| compound | symmetry | case | method | remark | result |
|---|---|---|---|---|---|
| Pmc21 MgZnO2 doped with 1.3×10^21 cm^-3 Ta on Mg sites (6.25% substitution) | - | ordered alloy, periodic array of neutral dopants, at the undoped r2SCAN lattice, site symmetry 1, no spin-orbit coupling | TASK on r²SCAN geometries | the same calculation in HSE06 missed its lab check; another form is close in energy, and other methods may prefer it | theoretical ΔE_g (undoped host, same electron density, jellium background) -0.095 eV; optical gap widening in a charged cell of the undoped host with as many extra electrons and a uniform positive background 0.948 eV; optical effective mass of the undoped host with the same number of electrons added in a jellium background 0.512 m_e; bare plasma frequency ω_p of the dopant-free host with equally many electrons in jellium 1.89 eV |
| GaN(10-10) with each surface Ga terminated by one F and each surface N by one H | - | etch step *GaF + *NH + HCl(g) → *GaF-Cl + *NH-H (HCl splitting its H-Cl bond over GaF and NH), lateral cell size: 0.99 nm² | HSE06-D3(BJ)//r²SCAN+rVV10 | not checked against measurements | intrinsic activation barrier (referenced to the adsorbed reactants) 2.03 eV; transition state energy E_TS referenced to the free reactants 1.55 eV; back-reaction barrier 0.59 eV |
| Re at the (11-21)[1-100] symmetric tilt grain boundary of hcp Ru | - | Ru substitutional site, 1.9 Å off the boundary plane, 1 solute/0.84 nm² | r2SCAN | this method missed its lab check | E_seg vs. substitutional solute in bulk Ru (E_seg < 0: segregation favored) -0.03 eV |
| adsorbate-free β-Si3N4(10-10) | - | surface N atom (bonded to 3 Si; 2.0 Å below the adsorbate-free surface's top heavy atom; one of 2 alike) beside intact adsorbed acetic acid, adsorbed at an areal density of 0.76/nm² | r²SCAN+rVV10 | at best metastable, as a reacted form is lower; a bond of the surface opens | minimum N–Si bond length 1.76 Å; maximum bond distance r_max(N–Si) 1.79 Å |
| tetragonal strontium titanate | I4/mcm | Pd_Ti, charge -1, spin 1/2, about C1 symmetry, nucleus: O with 1 Ti at 1.94 Å, 1 Pd at 1.99 Å and 4 Sr at 2.62 to 2.89 Å, 1.99 Å from the atom with the most spin | PBEsol on HSE06 geometries | some of the distortion may be the host's own | isotropic ¹⁷O hyperfine constant A_iso -15.3 MHz; anisotropic ¹⁷O hyperfine coupling constant b (A∥ = a + 2b) -2.90 MHz; e²qQ/h for ¹⁷O -5.84 MHz; Voronoi atomic spin population ρ 0.016 electrons |
| Si on Ga's site with added H near the interface of Si3N4 on the polar faces of GaN | - | 0.8 Å into the GaN from interface 1, the Ga face, (0001), of GaN against Si3N4 | HSE06 | one site in one model; its depth differs with its charge | total spin magnetisation in charge state +2 0.00 μ_B |
| cadmium telluride (CdTe) | F-43m | one-dimensional strain normal to (100), laterally clamped | PBEsol | past the first instability in r2SCAN | true stress at 27% elongation 9.62 GPa; true stress at 30% elongation 10.2 GPa; true stress at 33% elongation 10.6 GPa; true stress at 36% elongation 11.0 GPa; true stress at 39% elongation 11.2 GPa; true stress at 42% elongation 11.4 GPa |
| ordered GeSe0.75S0.25 | P-1 | W_i, ordered phase of the alloy | DD-RSH-CAM | a lower state may be missing; spin-orbit coupling matters here, and is left out; less sure for a partly filled d or f shell; this method missed its lab check | (0/2−) transition level above the valence band 1.07 eV; (0/2−) transition level below the conduction band 0.34 eV |